According to HSE06, NaCdSb [P63/mmc] has a volume per atom of 28.8 A^3/atom. According to PET-OMAD-S+D3(BJ) (machine-learned potential), Ag2InGaSe2Te2 [C2, #5] (+2% (001) biaxial strain) has a strain energy per atom of 5.036 meV/atom and a mean in-plane stress σ∥ (positive = tensile) of 1.480 GPa. At the optB86b-vdW level, PdIn4Sb [C2/m, #12] (remark: doubtful: it includes the strain energy of another functional's geometry) shows an E_form of -0.04 eV/atom. At the SOGGA11 level, Sc2ZnO4 [R3m, #160] shows a hole effective mass (harmonic mean over directions) of 1.182 m_e, a VRH shear modulus G of 49.40 GPa, an E_VRH of 132.0 GPa, a C11 of 224.9 GPa and a C12 of 134.0 GPa. At the r2SCAN level, RbKAlF5 [Pmmm, #47] ([010]–[100] shear strain: +1.5%) shows a static k value of 5.1. According to PBEsol, Nb4Rh4Bi3Sb [P-43m, #215] has an electronic DOS in a window of about ±0.4 eV centered on the Fermi energy of 1.059 states/eV per atom, a spin polarization P close to the Fermi level of 29.16 %, a VRH shear modulus G of 36.17 GPa, an E_VRH of 100.5 GPa, a highest phonon frequency at q = 0 for the cell used in the calculation of 217.2 1/cm and a max. atomic spin moment ms of 1.039 μB. According to HSE06, ZrIn2Al [I-4m2, #119] has a θD^el of 363.6 K. At the vdW-DF-cx level, CuCNSe [R3m, #160] shows a bulk modulus of 43 GPa. At the SG4 level, Y3Sc2GaN6 [Cmmm] (remark: doubtful: the gap is so narrow that the bands may be inverted) shows a hole effective mass (harmonic mean over directions) of 0.266 m_e. According to PET-MAD-S 1.6 (machine-learned potential), WAl [P4/nmm, #129] (remark: without LO-TO splitting) has an ω_max(Γ) of 353 1/cm. At the SOGGA level, Ba2O8I3Br [C2, #5] (remark: doubtful) shows an average high-frequency dielectric constant of 4.152 and an orientationally averaged refractive index in the long-wavelength limit of 2.038. At the HSE06 level, LaAu2Pt3 [Cmmm, #65] shows an E_form of -0.72 eV/atom. At the rigid-ion Morse (force field) level, SrCa3O4 [P-43m, #215] shows a VRH shear modulus G of 7.53 GPa, an E_VRH of 21.79 GPa, a highest phonon frequency at q = 0 for the cell used in the calculation of 455.8 1/cm, a ΔH_mix relative to CaO (F-43m) and SrO (F-43m) of 8.192 meV/atom, a Poisson's ratio νH in the Hill approximation of 0.447 and a polycrystalline longitudinal sound velocity of 5.235 km/s. According to rVV10, krypton [P6_3/mmc, #194] has a lowest zone-centre optic mode frequency (negative when imaginary) of 27.80 1/cm. At the r2SCAN level, Sr6AlFeO2 [Fm-3m, #225] (-1% axial strain in the [111] direction) (remark: doubtful: the cells may be in different spin or electronic states, so their differences needn't come from the stated change) shows a strain energy per atom of -31.24 meV/atom. According to HISS, AgMg2GaO4 [I-42m, #121] has a calculated direct gap Eg,dir of 3.848 eV and a hole effective mass (harmonic mean over directions) of 2.083 m_e. At the revTPSS level, RuCuAl2 [R3m] (on the lattice of AgCuAl2) (remark: doubtful) shows a mean Fermi velocity ⟨vF⟩ of 4.482 10⁵ m/s. At the PBEsol+SOC level, Eu2BiSb2 [Immm, #71] shows an electronic DOS in a window of about ±0.2 eV centered on the Fermi energy of 1.921 states/eV per atom, a max. atomic spin moment ms of 6.483 μB and a maximum magnitude of the site-projected orbital moment of 0.395 μB. At the MS-PBEl level, Cu3BiS2Te2 [Cmm2, #35] shows an electronic DOS in a window of about ±0.2 eV centered on the Fermi energy of 0.401 states/eV per atom. At the r2SCAN level, Pd2AuCu2 [C2/m, #12] shows a unit-cell parameter a of 8.321 Å, a unit-cell edge length b of 3.914 Å, a c-axis length of 5.821 Å, a mass density of 12.60 g/cm³, an average nearest-neighbor distance ⟨dNN⟩ of 2.623 Å and an angle between the a and c axes of the conventional cell of 131.7 deg. According to r²SCAN+D3(BJ)-ATM, Ca2GaAl [Cmcm] has a volume per atom of 24.2 A^3/atom. According to r²SCAN+rVV10, BaSrNb2O6 [Fm-3m] (at 10 GPa) has an electronic DOS in a window of about ±0.2 eV centered on the Fermi energy of 0.225 states/eV per atom. At the BEEF-vdW level, IrCu [R-3m, #166] shows a volume per atom of 13.7 A^3/atom. At the MACE-MPA-0 (machine-learned potential) level, silver(III) fluoride [P6_322, #182] (in the unit cell of CuF3) (remark: without LO-TO splitting) shows an ω_max(Γ) of 511 1/cm. At the PBEsol level, AgCdHgGaTe4 [I-4, #82] (remark: doubtful: the gap is so narrow that the bands may be crossed or inverted) shows a calculated energy band gap of 0.11 eV. At the HSE06 level, Mg3HfZr2Ir3Al3 [Imm2, #44] shows a calculated energy band gap of 1.48 eV. At the r2SCAN level, Ag3NbS2TeSe [Cm, #8] (+2% (001) biaxial strain) shows a unit-cell parameter a of 8.582 Å, a unit-cell edge length b of 9.218 Å, a c-axis length of 6.118 Å, a mass density of 4.722 g/cm³, an average nearest-neighbor distance ⟨dNN⟩ of 2.478 Å and a shortest center-to-vertex distance in the Te coordination polyhedron of 2.733 Å. At the revM06 level, TlGa2AlAs4 [I-42m, #121] shows a calculated direct gap Eg,dir of 2.401 eV. According to LDA, Co2AgAl [Fmmm, #69] has a magnetic moment of 0.53 μ_B/atom. At the optB88-vdW level, YRhPt [Imma, #74] shows a volume per atom of 18.4 A^3/atom. According to r²SCAN+D4, NaLiCdO2 [P3m1, #156] (remark: doubtful: it includes the strain energy of another functional's geometry) has an E_form of -1.56 eV/atom. At the r2SCAN level, La4Zr4BiPb3 [I4mm, #107] shows a mass density of 8.095 g/cm³, an average nearest-neighbor distance ⟨dNN⟩ of 3.200 Å, a unit-cell parameter a of 6.407 Å, a c-axis length of 17.50 Å, a Bi–neighbour distance averaged over the 9 closest atoms of 3.275 Å and a Pb–neighbour distance averaged over the 9 closest atoms of 3.262 Å.